Relaxed structures from a DFT study of the reaction H2O(g) + C2H5* → OH* + C2H6(g) (exchange with a surface group; the molecule's H atom bonds to the surface group's C atom, and the rest of the molecule stays on the surface) at a surface Al atom on otherwise H-covered AlN(0001); H on three top atoms in four, a neighbouring Al bears H

They can include metastable forms, forms that only their symmetry keeps from distorting, and reference structures, such as a clean host or a free molecule. Many lattices were held, and may come from another functional. Learned potentials proposed many of the starting structures, and made any amorphous part.

A slab (48 Al, 3 B, 2 C, 9 F, 24 H, 48 N and 1 O atoms), relaxed in r2SCAN+rVV10 with the first 45 atoms held:
135
Lattice="10.7519 0 0 -5.3759 9.3114 0 0 0 27.5" pbc="T T F"
F 3.006 1.156 6
F 8.248 2.026 6
F -0.502 3.026 6
F -2.37 4.259 6
F 2.872 5.129 6
F 4.874 6.13 6
F 3.006 7.363 6
F -2.504 8.233 6
F -0.502 9.234 6
B 3.584 0 6.457
B -1.792 3.104 6.457
B 3.584 6.208 6.457
H 8.96 0 6.987
H 0.896 1.552 6.987
H 6.272 1.552 6.987
H 3.584 3.104 6.987
H 0.896 4.656 6.987
H 6.272 4.656 6.987
H -1.792 6.208 6.987
H -4.48 7.76 6.987
H 0.896 7.76 6.987
N 3.584 0 7.997
N 8.96 0 7.997
N 0.896 1.552 7.997
N 6.272 1.552 7.997
N -1.792 3.104 7.997
N 3.584 3.104 7.997
N 0.896 4.656 7.997
N 6.272 4.656 7.997
N -1.792 6.208 7.997
N 3.584 6.208 7.997
N -4.48 7.76 7.997
N 0.896 7.76 7.997
Al 1.792 0 8.585
Al 7.168 0 8.585
Al -0.896 1.552 8.585
Al 4.48 1.552 8.585
Al 1.792 3.104 8.585
Al 7.168 3.104 8.585
Al -0.896 4.656 8.585
Al 4.48 4.656 8.585
Al -3.584 6.208 8.585
Al 1.792 6.208 8.585
Al -0.896 7.76 8.585
Al 4.48 7.76 8.585
N -0.893 1.546 10.474
N 4.481 1.558 10.475
N 1.794 3.105 10.462
N 7.163 3.104 10.474
N 4.482 4.65 10.469
N -0.892 4.663 10.474
N -3.584 6.21 10.459
N 1.786 6.208 10.467
N -0.893 7.756 10.471
N 4.484 7.763 10.465
N -3.59 9.31 10.474
N 1.793 9.309 10.46
Al 6.273 1.548 11.084
Al 0.898 1.553 11.087
Al -1.789 3.105 11.081
Al 3.586 3.108 11.095
Al 0.9 4.661 11.091
Al 6.27 4.661 11.087
Al -1.794 6.212 11.09
Al 3.583 6.21 11.082
Al 0.897 7.756 11.094
Al 6.265 7.758 11.097
Al -1.792 9.31 11.082
Al 3.586 9.302 11.091
N 3.583 0.001 12.987
N 6.274 1.545 12.957
N 0.9 1.558 12.962
N -1.788 3.106 12.988
N 3.583 3.108 12.98
N 0.904 4.658 12.965
N 6.272 4.667 12.957
N -1.797 6.216 12.963
N 3.582 6.208 12.966
N 0.896 7.757 12.966
N 6.264 7.756 12.971
N 3.584 9.297 12.963
Al 7.141 3.109 13.548
Al 9.864 1.52 13.555
Al 4.495 1.56 13.559
Al 1.784 3.11 13.598
Al -0.879 4.688 13.564
Al 4.488 4.672 13.585
Al -3.587 6.213 13.615
Al 1.795 6.211 13.611
Al -0.884 7.745 13.586
Al 4.476 7.749 13.624
Al -3.608 9.307 13.573
Al 1.797 9.302 13.601
N 9.854 1.542 15.443
N 7.164 3.102 15.43
N 1.776 0.013 15.458
N 4.489 1.561 15.474
N 1.8 3.106 15.483
N 4.498 4.643 15.461
N -0.894 4.671 15.453
N 1.776 6.209 15.472
N 7.165 6.209 15.474
N 4.473 7.743 15.499
N -0.903 7.766 15.479
N 1.793 9.308 15.454
Al -1.79 3.108 15.709
Al 3.569 0.003 15.825
Al 3.587 3.125 15.952
Al 6.32 1.537 16.124
Al 0.873 1.559 16.135
Al 3.568 6.186 16.128
Al 0.908 7.766 16.149
Al 0.897 4.673 16.168
Al 6.289 4.665 16.15
Al -1.815 6.211 16.167
Al 6.264 7.745 16.17
Al 3.57 9.292 16.156
H 8.938 0.066 17.739
H 0.839 1.577 17.718
H 6.32 1.613 17.707
H 0.801 4.545 17.746
H 6.343 4.527 17.727
H -1.761 6.207 17.749
H -4.356 7.84 17.748
H 0.876 7.812 17.74
H 2.875 0.535 17.808
H 4.495 2.901 17.804
O 3.565 5.791 17.798
H 2.628 2.958 18.015
C 3.594 2.545 18.353
H 4.58 0.599 18.46
C 3.576 1.029 18.512
H 3.065 6.277 18.457
H 3.76 3.066 19.299
H 3.137 0.739 19.469

A slab (48 Al, 3 B, 2 C, 9 F, 24 H, 48 N and 1 O atoms), relaxed in r2SCAN+rVV10 with the first 45 atoms held:
135
Lattice="10.7519 0 0 -5.3759 9.3114 0 0 0 27.5" pbc="T T F"
F 3.006 1.156 6
F 8.248 2.026 6
F -0.502 3.026 6
F -2.37 4.259 6
F 2.872 5.129 6
F 4.874 6.13 6
F 3.006 7.363 6
F -2.504 8.233 6
F -0.502 9.234 6
B 3.584 0 6.457
B -1.792 3.104 6.457
B 3.584 6.208 6.457
H 8.96 0 6.987
H 0.896 1.552 6.987
H 6.272 1.552 6.987
H 3.584 3.104 6.987
H 0.896 4.656 6.987
H 6.272 4.656 6.987
H -1.792 6.208 6.987
H -4.48 7.76 6.987
H 0.896 7.76 6.987
N 3.584 0 7.997
N 8.96 0 7.997
N 0.896 1.552 7.997
N 6.272 1.552 7.997
N -1.792 3.104 7.997
N 3.584 3.104 7.997
N 0.896 4.656 7.997
N 6.272 4.656 7.997
N -1.792 6.208 7.997
N 3.584 6.208 7.997
N -4.48 7.76 7.997
N 0.896 7.76 7.997
Al 1.792 0 8.585
Al 7.168 0 8.585
Al -0.896 1.552 8.585
Al 4.48 1.552 8.585
Al 1.792 3.104 8.585
Al 7.168 3.104 8.585
Al -0.896 4.656 8.585
Al 4.48 4.656 8.585
Al -3.584 6.208 8.585
Al 1.792 6.208 8.585
Al -0.896 7.76 8.585
Al 4.48 7.76 8.585
N 7.169 0 10.468
N 9.859 1.541 10.479
N 4.482 1.555 10.468
N 1.789 3.102 10.459
N 7.167 3.094 10.471
N 4.485 4.649 10.469
N -0.897 4.661 10.476
N -3.58 6.218 10.455
N 1.78 6.211 10.464
N -0.892 7.762 10.473
N 4.484 7.769 10.464
N -3.587 9.309 10.477
Al 3.585 0.005 11.096
Al 0.898 1.546 11.092
Al 6.263 1.547 11.099
Al -1.789 3.098 11.085
Al 3.583 3.097 11.083
Al 0.898 4.659 11.085
Al 6.287 4.659 11.061
Al -1.79 6.219 11.089
Al 3.579 6.217 11.064
Al 0.894 7.76 11.1
Al 6.264 7.763 11.103
Al 3.584 9.301 11.104
N 6.308 4.664 12.915
N 3.575 6.213 12.94
N 3.586 0.015 13.003
N 0.902 1.546 12.968
N 6.251 1.548 12.983
N -1.783 3.092 13
N 3.577 3.1 12.953
N 0.9 4.657 12.955
N -1.787 6.229 12.962
N 0.894 7.764 12.977
N 6.254 7.758 12.985
N 3.581 9.289 12.988
Al -0.883 4.689 13.549
Al 4.51 4.664 13.476
Al 7.163 0 13.622
Al 9.876 1.507 13.573
Al 4.468 1.582 13.63
Al 1.786 3.106 13.586
Al 7.14 3.105 13.55
Al -3.579 6.214 13.595
Al 1.791 6.21 13.586
Al 4.464 7.73 13.642
Al -0.889 7.767 13.609
Al -3.595 9.303 13.602
N 4.584 4.654 15.292
N 7.175 3.094 15.44
N -0.905 4.669 15.438
N 7.154 0.013 15.482
N 9.871 1.52 15.475
N 1.78 3.114 15.454
N -3.565 6.215 15.451
N 1.776 6.193 15.46
N -0.896 7.788 15.5
N -3.598 9.301 15.484
N 4.431 1.631 15.58
N 4.433 7.676 15.554
Al -1.781 3.092 15.694
Al 3.566 0.02 15.977
Al 3.553 3.297 16.033
Al 3.56 6.034 16.028
Al 0.913 1.561 16.138
Al 0.871 4.654 16.128
Al 6.302 4.669 16.08
Al -1.807 6.217 16.148
Al 0.92 7.759 16.14
Al 6.287 1.564 16.17
Al 6.259 7.72 16.16
Al 3.558 9.277 16.187
O 3.302 4.664 17.355
H 1.016 1.594 17.728
H 0.735 4.598 17.722
H 6.2 4.612 17.664
H -1.786 6.182 17.734
H 0.968 7.723 17.733
H -4.43 7.755 17.748
H 2.699 0.049 17.828
H 8.958 0.049 17.77
H 6.3 1.595 17.757
H -0.788 9.215 17.873
H 2.559 4.666 17.984
C 3.637 0.04 18.424
H 3.836 2.199 18.672
H -1.836 8.427 18.998
C 3.702 1.295 19.275
H 2.787 1.413 19.856
H 4.557 1.246 19.951

A slab (48 Al, 3 B, 2 C, 9 F, 24 H, 48 N and 1 O atoms), relaxed in r2SCAN+rVV10 with the first 45 atoms held:
135
Lattice="10.7519 0 0 -5.3759 9.3114 0 0 0 27.5" pbc="T T F"
F 3.006 1.156 6
F 8.248 2.026 6
F -0.502 3.026 6
F -2.37 4.259 6
F 2.872 5.129 6
F 4.874 6.13 6
F 3.006 7.363 6
F -2.504 8.233 6
F -0.502 9.234 6
B 3.584 0 6.457
B -1.792 3.104 6.457
B 3.584 6.208 6.457
H 8.96 0 6.987
H 0.896 1.552 6.987
H 6.272 1.552 6.987
H 3.584 3.104 6.987
H 0.896 4.656 6.987
H 6.272 4.656 6.987
H -1.792 6.208 6.987
H -4.48 7.76 6.987
H 0.896 7.76 6.987
N 3.584 0 7.997
N 8.96 0 7.997
N 0.896 1.552 7.997
N 6.272 1.552 7.997
N -1.792 3.104 7.997
N 3.584 3.104 7.997
N 0.896 4.656 7.997
N 6.272 4.656 7.997
N -1.792 6.208 7.997
N 3.584 6.208 7.997
N -4.48 7.76 7.997
N 0.896 7.76 7.997
Al 1.792 0 8.585
Al 7.168 0 8.585
Al -0.896 1.552 8.585
Al 4.48 1.552 8.585
Al 1.792 3.104 8.585
Al 7.168 3.104 8.585
Al -0.896 4.656 8.585
Al 4.48 4.656 8.585
Al -3.584 6.208 8.585
Al 1.792 6.208 8.585
Al -0.896 7.76 8.585
Al 4.48 7.76 8.585
N 1.786 -0.001 10.469
N -0.892 1.55 10.475
N 4.481 1.557 10.471
N 1.793 3.104 10.46
N 7.163 3.108 10.475
N 4.483 4.649 10.465
N -0.894 4.664 10.476
N -3.583 6.208 10.464
N 1.786 6.208 10.47
N -0.894 7.754 10.469
N 4.485 7.762 10.468
N 1.791 9.308 10.458
Al 0.902 1.55 11.091
Al 6.271 1.55 11.082
Al -1.791 3.108 11.084
Al 3.586 3.107 11.094
Al 0.899 4.656 11.09
Al 6.264 4.661 11.095
Al -1.792 6.214 11.097
Al 3.586 6.203 11.081
Al -4.479 7.762 11.095
Al 0.892 7.756 11.093
Al -1.793 9.309 11.082
Al 3.584 9.306 11.082
N 0.905 1.549 12.967
N 6.277 1.547 12.95
N -1.79 3.112 12.997
N 3.584 3.107 12.968
N 0.902 4.652 12.964
N 6.258 4.666 12.973
N -1.793 6.22 12.977
N 3.586 6.199 12.97
N -4.475 7.761 12.97
N 0.89 7.759 12.97
N -1.795 9.308 12.976
N 3.582 9.303 12.95
Al 9.869 1.522 13.547
Al 4.488 1.558 13.564
Al 1.797 3.102 13.612
Al 7.133 3.11 13.553
Al 4.472 4.645 13.623
Al -0.875 4.691 13.572
Al 1.79 6.206 13.579
Al 7.165 6.21 13.614
Al -0.892 7.763 13.609
Al 4.483 7.757 13.575
Al -3.59 9.309 13.598
Al 1.795 9.308 13.589
N 4.512 1.549 15.425
N 9.846 1.542 15.435
N 7.157 3.116 15.443
N 4.479 7.758 15.443
N 1.801 9.305 15.447
N 1.791 0.004 15.497
N 1.79 3.096 15.473
N 4.459 4.639 15.528
N -0.89 4.675 15.474
N -3.585 6.21 15.475
N 1.788 6.203 15.45
N -0.894 7.779 15.519
Al -1.795 3.109 15.7
Al 3.592 0.041 15.948
Al 3.573 6.216 15.984
Al 6.3 1.541 16.106
Al 0.873 1.573 16.14
Al 0.915 4.647 16.14
Al 6.258 7.745 16.128
Al 0.924 7.763 16.113
Al 3.575 9.304 16.122
Al 3.574 3.047 16.179
Al 6.273 4.668 16.162
Al -1.813 6.218 16.175
H 6.367 1.548 17.693
H 0.736 1.564 17.72
H 0.948 4.695 17.731
H 1.092 7.692 17.723
H 6.129 7.707 17.73
H 3.604 9.284 17.715
H 6.295 4.646 17.751
H -1.798 6.245 17.764
H 2.642 0.46 17.856
H 4.506 0.475 17.866
O 3.437 6.443 17.851
C 3.564 2.466 18.091
H 2.566 6.866 18.077
C 3.567 0.935 18.249
H 4.145 7.006 18.224
H 2.689 2.858 18.62
H 4.445 2.854 18.616
H 3.565 0.575 19.284

A slab (48 Al, 3 B, 2 C, 9 F, 24 H, 48 N and 1 O atoms), relaxed in r2SCAN+rVV10 with the first 45 atoms held:
135
Lattice="10.7519 0 0 -5.3759 9.3114 0 0 0 27.5" pbc="T T F"
F 3.006 1.156 6
F 8.248 2.026 6
F -0.502 3.026 6
F -2.37 4.259 6
F 2.872 5.129 6
F 4.874 6.13 6
F 3.006 7.363 6
F -2.504 8.233 6
F -0.502 9.234 6
B 3.584 0 6.457
B -1.792 3.104 6.457
B 3.584 6.208 6.457
H 8.96 0 6.987
H 0.896 1.552 6.987
H 6.272 1.552 6.987
H 3.584 3.104 6.987
H 0.896 4.656 6.987
H 6.272 4.656 6.987
H -1.792 6.208 6.987
H -4.48 7.76 6.987
H 0.896 7.76 6.987
N 3.584 0 7.997
N 8.96 0 7.997
N 0.896 1.552 7.997
N 6.272 1.552 7.997
N -1.792 3.104 7.997
N 3.584 3.104 7.997
N 0.896 4.656 7.997
N 6.272 4.656 7.997
N -1.792 6.208 7.997
N 3.584 6.208 7.997
N -4.48 7.76 7.997
N 0.896 7.76 7.997
Al 1.792 0 8.585
Al 7.168 0 8.585
Al -0.896 1.552 8.585
Al 4.48 1.552 8.585
Al 1.792 3.104 8.585
Al 7.168 3.104 8.585
Al -0.896 4.656 8.585
Al 4.48 4.656 8.585
Al -3.584 6.208 8.585
Al 1.792 6.208 8.585
Al -0.896 7.76 8.585
Al 4.48 7.76 8.585
N 1.786 0.001 10.468
N -0.894 1.549 10.475
N 4.483 1.557 10.47
N 1.792 3.105 10.46
N 7.164 3.108 10.476
N 4.482 4.649 10.466
N -0.892 4.662 10.478
N -3.583 6.208 10.462
N 1.785 6.209 10.469
N -0.892 7.754 10.469
N 4.484 7.763 10.469
N 1.79 9.308 10.459
Al 0.899 1.552 11.09
Al 6.273 1.551 11.084
Al -1.791 3.107 11.087
Al 3.584 3.105 11.091
Al 0.901 4.659 11.094
Al 6.264 4.66 11.092
Al -1.791 6.213 11.094
Al 3.583 6.204 11.082
Al -4.479 7.763 11.091
Al 0.893 7.755 11.097
Al -1.792 9.309 11.078
Al 3.584 9.307 11.084
N 0.899 1.553 12.966
N 6.281 1.55 12.955
N -1.791 3.11 13.006
N 3.58 3.101 12.963
N 0.907 4.659 12.969
N 6.258 4.666 12.969
N -1.793 6.218 12.971
N 3.583 6.201 12.971
N -4.474 7.763 12.964
N 0.891 7.758 12.975
N -1.792 9.309 12.969
N 3.581 9.301 12.953
Al 1.789 0.002 13.586
Al 9.866 1.518 13.557
Al 4.49 1.556 13.561
Al 1.795 3.103 13.611
Al 7.133 3.113 13.558
Al 4.466 4.641 13.605
Al -0.872 4.692 13.569
Al -3.586 6.213 13.603
Al 1.791 6.212 13.604
Al -0.894 7.761 13.605
Al 4.486 7.756 13.572
Al 1.794 9.307 13.596
N 4.518 1.543 15.423
N 4.492 7.753 15.439
N 1.796 0.016 15.475
N 9.836 1.533 15.455
N 1.788 3.097 15.472
N 7.157 3.133 15.462
N 4.454 4.624 15.497
N -0.883 4.675 15.465
N 1.798 6.214 15.488
N 7.163 6.208 15.464
N -0.907 7.771 15.504
N 1.802 9.309 15.453
Al -1.788 3.113 15.701
Al 3.593 0.035 15.94
Al 3.593 6.207 15.983
Al 6.303 1.542 16.112
Al 0.876 1.57 16.139
Al 6.255 4.683 16.122
Al -4.473 7.761 16.12
Al 3.572 9.278 16.124
Al 3.572 3.039 16.16
Al 0.916 4.648 16.159
Al -1.813 6.213 16.164
Al 0.906 7.775 16.154
H 0.744 1.544 17.72
H 6.393 1.598 17.698
H 0.91 4.641 17.745
H 6.108 4.793 17.733
H -4.477 7.773 17.718
H 0.909 7.805 17.744
H 3.592 9.111 17.721
H 2.664 0.466 17.827
H -1.837 6.176 17.751
H 4.525 0.483 17.883
O 3.85 6.222 17.85
C 3.574 2.478 18.08
H 4.707 5.777 18.082
C 3.579 0.946 18.238
H 3.859 7.123 18.233
H 2.698 2.871 18.606
H 4.455 2.86 18.609
H 3.542 0.592 19.275

A slab (48 Al, 3 B, 2 C, 9 F, 24 H, 48 N and 1 O atoms), relaxed in r2SCAN+rVV10 with the first 45 atoms held:
135
Lattice="10.7519 0 0 -5.3759 9.3114 0 0 0 27.5" pbc="T T F"
F 3.006 1.156 6
F 8.248 2.026 6
F -0.502 3.026 6
F -2.37 4.259 6
F 2.872 5.129 6
F 4.874 6.13 6
F 3.006 7.363 6
F -2.504 8.233 6
F -0.502 9.234 6
B 3.584 0 6.457
B -1.792 3.104 6.457
B 3.584 6.208 6.457
H 8.96 0 6.987
H 0.896 1.552 6.987
H 6.272 1.552 6.987
H 3.584 3.104 6.987
H 0.896 4.656 6.987
H 6.272 4.656 6.987
H -1.792 6.208 6.987
H -4.48 7.76 6.987
H 0.896 7.76 6.987
N 3.584 0 7.997
N 8.96 0 7.997
N 0.896 1.552 7.997
N 6.272 1.552 7.997
N -1.792 3.104 7.997
N 3.584 3.104 7.997
N 0.896 4.656 7.997
N 6.272 4.656 7.997
N -1.792 6.208 7.997
N 3.584 6.208 7.997
N -4.48 7.76 7.997
N 0.896 7.76 7.997
Al 1.792 0 8.585
Al 7.168 0 8.585
Al -0.896 1.552 8.585
Al 4.48 1.552 8.585
Al 1.792 3.104 8.585
Al 7.168 3.104 8.585
Al -0.896 4.656 8.585
Al 4.48 4.656 8.585
Al -3.584 6.208 8.585
Al 1.792 6.208 8.585
Al -0.896 7.76 8.585
Al 4.48 7.76 8.585
N 1.785 -0.001 10.469
N -0.893 1.549 10.475
N 4.482 1.557 10.47
N 1.792 3.105 10.461
N 7.164 3.107 10.475
N 4.482 4.65 10.466
N -0.892 4.664 10.476
N -3.584 6.209 10.463
N 1.786 6.208 10.469
N -0.893 7.754 10.47
N 4.485 7.762 10.469
N 1.791 9.307 10.458
Al 6.272 1.55 11.081
Al 0.901 1.55 11.09
Al -1.79 3.109 11.084
Al 3.585 3.106 11.092
Al 0.901 4.659 11.095
Al 6.264 4.66 11.092
Al -1.792 6.212 11.095
Al 3.583 6.204 11.083
Al -4.48 7.762 11.095
Al 0.894 7.754 11.096
Al -1.793 9.309 11.079
Al 3.584 9.306 11.082
N 6.278 1.547 12.949
N 3.58 9.303 12.949
N 0.905 1.549 12.966
N -1.787 3.113 12.997
N 3.582 3.103 12.964
N 0.906 4.659 12.972
N 6.258 4.665 12.969
N -1.795 6.216 12.974
N 3.583 6.199 12.973
N -4.477 7.761 12.972
N 0.892 7.756 12.973
N -1.796 9.308 12.973
Al 9.868 1.522 13.547
Al 7.136 3.109 13.548
Al 4.49 1.556 13.559
Al 1.797 3.103 13.61
Al 4.47 4.642 13.611
Al -0.873 4.692 13.574
Al 1.793 6.212 13.607
Al 7.164 6.209 13.608
Al -0.893 7.76 13.601
Al 4.478 7.759 13.575
Al -3.589 9.31 13.594
Al 1.793 9.307 13.593
N 4.513 1.543 15.423
N 9.848 1.543 15.432
N 7.162 3.119 15.439
N 4.477 7.761 15.444
N 1.799 9.309 15.446
N 1.791 0.003 15.498
N 1.791 3.095 15.471
N 4.46 4.626 15.506
N -0.883 4.676 15.479
N 1.802 6.215 15.492
N 7.159 6.207 15.474
N -0.905 7.77 15.495
Al -1.789 3.109 15.699
Al 3.598 0.03 15.934
Al 3.595 6.211 15.997
Al 6.304 1.541 16.108
Al 0.871 1.575 16.138
Al 6.27 4.66 16.141
Al 6.258 7.749 16.102
Al 3.568 9.306 16.128
Al 3.576 3.041 16.156
Al 0.923 4.65 16.156
Al -1.812 6.22 16.167
Al 0.907 7.779 16.156
H 0.748 1.564 17.719
H 6.372 1.598 17.692
H 6.252 4.643 17.738
H 0.974 4.656 17.746
H 6.093 7.687 17.719
H 0.873 7.827 17.743
H 3.618 9.294 17.713
H -1.835 6.24 17.755
H 2.655 0.504 17.856
H 4.516 0.507 17.886
O 3.913 6.347 17.852
H 4.704 6.948 18.002
C 3.576 2.505 18.087
C 3.577 0.973 18.257
H 4.082 5.536 18.356
H 2.696 2.896 18.612
H 4.462 2.883 18.613
H 3.56 0.627 19.297

A slab (48 Al, 3 B, 9 F, 18 H, 48 N and 1 O atoms), relaxed in r2SCAN+rVV10 with the first 45 atoms held:
127
Lattice="10.7519 0 0 -5.3759 9.3114 0 0 0 27.5" pbc="T T F"
F 3.006 1.156 6
F 8.248 2.026 6
F -0.502 3.026 6
F -2.37 4.259 6
F 2.872 5.129 6
F 4.874 6.13 6
F 3.006 7.363 6
F -2.504 8.233 6
F -0.502 9.234 6
B 3.584 0 6.457
B -1.792 3.104 6.457
B 3.584 6.208 6.457
H 8.96 0 6.987
H 0.896 1.552 6.987
H 6.272 1.552 6.987
H 3.584 3.104 6.987
H 0.896 4.656 6.987
H 6.272 4.656 6.987
H -1.792 6.208 6.987
H -4.48 7.76 6.987
H 0.896 7.76 6.987
N 3.584 0 7.997
N 8.96 0 7.997
N 0.896 1.552 7.997
N 6.272 1.552 7.997
N -1.792 3.104 7.997
N 3.584 3.104 7.997
N 0.896 4.656 7.997
N 6.272 4.656 7.997
N -1.792 6.208 7.997
N 3.584 6.208 7.997
N -4.48 7.76 7.997
N 0.896 7.76 7.997
Al 1.792 0 8.585
Al 7.168 0 8.585
Al -0.896 1.552 8.585
Al 4.48 1.552 8.585
Al 1.792 3.104 8.585
Al 7.168 3.104 8.585
Al -0.896 4.656 8.585
Al 4.48 4.656 8.585
Al -3.584 6.208 8.585
Al 1.792 6.208 8.585
Al -0.896 7.76 8.585
Al 4.48 7.76 8.585
N 7.17 0.001 10.467
N 9.857 1.541 10.477
N 4.482 1.554 10.472
N 1.788 3.104 10.457
N 7.167 3.094 10.469
N -0.897 4.66 10.474
N 4.485 4.651 10.468
N -3.582 6.217 10.454
N 1.78 6.21 10.463
N -0.892 7.763 10.477
N 4.482 7.769 10.463
N -3.587 9.309 10.481
Al 3.585 0.004 11.1
Al 0.894 1.55 11.089
Al 6.268 1.548 11.097
Al -1.789 3.097 11.087
Al 3.581 3.101 11.079
Al 0.897 4.661 11.086
Al 6.286 4.657 11.064
Al -1.791 6.215 11.086
Al 3.579 6.218 11.066
Al 0.898 7.76 11.098
Al 6.26 7.759 11.099
Al 3.585 9.302 11.109
N 3.574 3.107 12.946
N 6.308 4.661 12.918
N 3.574 6.214 12.942
N 3.584 0.015 13.027
N 6.258 1.55 12.979
N 0.896 1.551 12.963
N -1.784 3.09 12.999
N 0.898 4.66 12.956
N -1.79 6.222 12.957
N 0.901 7.764 12.973
N 6.248 7.752 12.978
N 3.582 9.291 12.994
Al 4.51 4.667 13.481
Al 7.164 0 13.63
Al 9.873 1.511 13.588
Al 4.48 1.603 13.608
Al 1.784 3.109 13.588
Al 7.145 3.105 13.562
Al -0.885 4.683 13.554
Al -3.58 6.212 13.598
Al 1.792 6.208 13.596
Al -0.877 7.744 13.59
Al -3.623 9.302 13.579
Al 4.462 7.729 13.652
N 4.58 4.652 15.296
N -0.908 4.67 15.438
N 7.152 0.015 15.489
N -0.874 1.525 15.492
N 1.78 3.115 15.451
N 7.174 3.088 15.452
N -3.565 6.217 15.45
N 1.774 6.197 15.468
N -0.89 7.776 15.485
N -3.616 9.299 15.466
N 4.431 1.634 15.561
N 4.434 7.676 15.562
Al -1.78 3.094 15.723
Al 3.561 0.018 15.757
Al 3.547 3.299 16.041
Al 3.558 6.034 16.04
Al 0.87 4.654 16.139
Al 6.301 4.671 16.086
Al 0.927 1.563 16.161
Al 6.279 1.557 16.193
Al -1.81 6.215 16.162
Al 6.263 7.718 16.182
Al 0.917 7.764 16.163
Al 3.558 9.278 16.199
O 3.301 4.656 17.357
H 1.098 1.594 17.742
H 0.71 4.583 17.725
H 6.201 4.631 17.668
H -1.78 6.187 17.742
H 0.95 7.725 17.749
H 8.953 0.056 17.78
H 6.232 1.603 17.777
H -4.41 7.762 17.763
H 2.605 4.654 18.035
